Task: estimate the r2SCAN+rVV10 result for RbTaOF4 in No. 5.
Answer: shear modulus 22 GPa and Young's modulus (Y) 54.3 GPa

Task: estimate the r2SCAN result for Sr3FeN3 (strontium iron nitride) in No. 176.
Answer: shear modulus 36 GPa and Young's modulus (Y) 90 GPa

Task: estimate the r2SCAN result for BaSrBi in I4/mmm.
Answer: shear modulus 18.1 GPa and Young's modulus (Y) 44 GPa

Q: What does r2SCAN give for NbNi2Zn in Fm-3m?
A: The shear modulus is 51 GPa and the Young's modulus (Y) is 141 GPa.

Q: What does r2SCAN give for Li3B2 (lithium boride) in No. 187?
A: The shear modulus is 25 GPa and the Young's modulus (Y) is 61 GPa.

Task: estimate the r2SCAN result for MoGaSb (molybdenum gallium antimonide) in No. 129.
Answer: shear modulus 109 GPa and Young's modulus (Y) 264 GPa

Task: estimate the r2SCAN result for Ni2BeAl intermetallic in No. 225.
Answer: shear modulus 56 GPa and Young's modulus (Y) 152 GPa

Q: What does r2SCAN+rVV10 give for RbTlBr2 (rubidium thallium bromide) in No. 38?
A: The shear modulus is 8 GPa and the Young's modulus (Y) is 20 GPa.

Task: estimate the PBE result for Ta2BAs in No. 194.
Answer: shear modulus 137.3 GPa and Young's modulus (Y) 336 GPa

Task: estimate the r2SCAN result for EuRhH2 (europium rhodium hydride) in No. 123.
Answer: shear modulus 35 GPa and Young's modulus (Y) 94 GPa

Q: What does r2SCAN give for GdZrNbB6 (gadolinium zirconium niobium boride) in No. 194?
A: The shear modulus is 208 GPa and the Young's modulus (Y) is 477 GPa.

Q: What does r2SCAN+rVV10 give for BaAg4TeSe2 in No. 63?
A: The shear modulus is 12 GPa and the Young's modulus (Y) is 34 GPa.

Task: estimate the r2SCAN result for LaNi2GaSi (lanthanum nickel gallium silicide) in No. 107.
Answer: shear modulus 39 GPa and Young's modulus (Y) 104 GPa

Q: What does PBE give for NdMg7 intermetallic in No. 225?
A: The shear modulus is 10 GPa and the Young's modulus (Y) is 28 GPa.

Q: What does r2SCAN give for Na2RhP in P4/nmm?
A: The shear modulus is 19 GPa and the Young's modulus (Y) is 46 GPa.

Task: estimate the r2SCAN result for LuNiGa in P-62m.
Answer: shear modulus 35 GPa and Young's modulus (Y) 95 GPa